Calculated properties

MS2 run on GeSSe in P3m1, constrained to the SnSSe lattice finished: calculated band gap = 0.26 eV
r2SCAN meta-GGA run on Al4Ba in I4/mmm finished: volume = 23.6 Å³ per atom
GGA-PBEsol run on Si3CO8 in Cmmm finished: lattice constant a = 5.900 Å, lattice constant b = 5.938 Å, lattice constant c = 5.188 Å, density = 4.097 g/cm³, mean distance to the nearest neighbour = 1.690 Å
r2SCAN meta-GGA run on LaYO3 (lanthanum yttriate) in P3m1 finished: calculated smallest direct gap = 4.305 eV